| compound | space group | method | n(Ge 4s) per atom summed over filled states | occupied Ge 4s band center relative to the valence band maximum [eV] | n(Ge 4p) per atom summed over filled states | occupied Ge 4p band center relative to the valence band maximum [eV] | n(Si 3p) per atom summed over filled states | occupied Si 3p band center relative to the valence band maximum [eV] |
|---|---|---|---|---|---|---|---|---|
| Ca20Ge9O44Si3 | P1 | r²SCAN | 0.5 | -6.30 | 1.0 | -3.41 | 0.9 | -3.81 |